Calculated properties

At the DFT-r2SCAN level, FeZn₂ (space group Cmcm) shows a maximum atomic magnetic moment μ_max of 2.72 μB, a magnetization of 0.76 T, a spin polarization ratio at the Fermi energy (absolute value) of 10 % and an E(lowest non-FM order) − E(FM) of 13 meV per magnetic atom. According to r2SCAN+rVV10, FeGe3S8F48 (space group C2/m) (remark: the magnetic order is undecided) has a maximum atomic magnetic moment μ_max of 3.13 μB, a magnetization of 0.06 T and an E(lowest non-FM order) − E(FM) of 0.0 meV per magnetic atom.